V2Pb2Te5 [P-3m1] by rVV10 => lattice constant a 4.264 Å, lattice constant c 17.35 Å, density 7.013 g/cm³, mean distance to the nearest neighbour 2.962 Å
rhombohedral double perovskite IrLaBa2O6, biaxially strained by -1.2% in the (0001) plane by GGA-PBE => volume 16 Å³/atom
Cd5MgSe3Te3 [P3m1] by PBE+D3(BJ) (remark: doubtful: the cell isn't fully relaxed) => mean electron mass 0.07 m_e
TaGeSi [I4mm], -1% axial strain in the [110] direction by GGA-PBEsol => computed band gap 0.0 eV; vs experiment: unstrained TaGeSi (phase not stated): band gap 0 eV (metallic, no gap)
SnPtS2Se2 [Pm], -2.4% uniaxial strain along [010] by LDA => computed band gap 0.0 eV
Ti2HfBaO7 [Imma], at 4 GPa by r2SCAN+rVV10 => volume 12 Å³/atom
AsTe [Fm-3m], +0.5% biaxial strain in the (111) plane by GGA-PBEsol (remark: doubtful) => density of states within about 0.2 eV of the Fermi level 0.536 states/eV per atom, mean Fermi velocity 14.78 10⁵ m/s
BiAg5S4 [Cmc21] by MACE-MPA-0 (machine-learned potential) => energy of formation -0.1 eV/atom
Cd2STe [P-4m2], biaxially strained by +0.5% in the (110) plane by HSE06@PBE => computed smallest direct gap 1.106 eV
ScLiSTe [Pmm2] by revTPSS => computed band gap 0.0 eV
gray antimony (Sb), biaxially strained by +0.75% in the (0001) plane by GGA-PBEsol => lowest optical phonon at the zone centre (negative if imaginary) 82.60 cm⁻¹
HfZrS4 [I-4m2] by GGA-PBE => computed band gap 0.6 eV